Computed values

r2SCAN+SOC predicts that a (10-11) slab of IrPd in R-3m (4.7 Å film) (remark: doubtful: it includes the strain energy of another functional's geometry) has a specific surface energy of 2.10 J m⁻². PET-OMat-S (machine-learned potential) gives the (100) surface of PdNiGe in Pmn21 (7.8 Å film) a specific surface energy of 1.28 J m⁻². BLYP gives the (10-10) surface of VNbC2 in R-3m (4.4 Å film) (remark: doubtful: it includes the strain energy of another functional's geometry) a specific surface energy of 2.82 J m⁻². LDA predicts that a (001) slab of B4Fe in Pnnm (7.5 Å film) (remark: doubtful: it includes the strain energy of another functional's geometry) has a specific surface energy of 2.80 J m⁻². rev-vdW-DF2 gives a (110) slab of CsCl-type RhY (14.4 Å film) (remark: doubtful: it includes the strain energy of another functional's geometry) a specific surface energy of 1.50 J m⁻². LDA gives a (010) slab of CoFeNi in Imm2 (3.5 Å film) a specific surface energy of 3.05 J m⁻². GGA-PBEsol gives a (11-20) slab of ISi2Y3 in P-3m1 (8.3 Å film) a specific surface energy of 1.20 J m⁻². LDA gives a (001) slab of B27 BFe (8.0 Å film) (remark: doubtful: it includes the strain energy of another functional's geometry) a specific surface energy of 3.76 J m⁻². LDA predicts that a (11-20) slab of MgSe3Zn2 in P3m1 (8.1 Å film) (remark: doubtful: it includes the strain energy of another functional's geometry) has a specific surface energy of 0.51 J m⁻². PET-MAD-S 1.6 (machine-learned potential) predicts that a (010) slab of ordered Sn0.4Ge0.6S0.4Te0.6 in Cm (6.2 Å film) has a specific surface energy of 0.41 J m⁻². optB88-vdW gives the (11-20) surface of Ga2NP in R3m (3.6 Å film) (remark: doubtful: it includes the strain energy of another functional's geometry) a specific surface energy of 0.56 J m⁻². r²SCAN gives a (100) slab of BaCdFP in P4/nmm (10.9 Å film) a specific surface energy of 0.74 J m⁻². PET-OMat-S (machine-learned potential) predicts that a (110) slab of ordered Hf0.5Zr0.5C in P4/mmm (7.0 Å film) has a specific surface energy of 1.67 J m⁻². GGA-PBEsol predicts that the (11-20) surface of layered LiCoO2 in R-3m (7.1 Å film) (remark: doubtful: it includes the strain energy of another functional's geometry) has a specific surface energy of 2.33 J m⁻². GGA-PBE gives a (110) slab of half-Heusler MnPtSb (6.5 Å film) (remark: doubtful: it includes the strain energy of another functional's geometry) a specific surface energy of 0.98 J m⁻². GGA-PBE gives a (001) slab of cubic NiO (4.2 Å film) (remark: not the ground state) a specific surface energy of 0.55 J m⁻².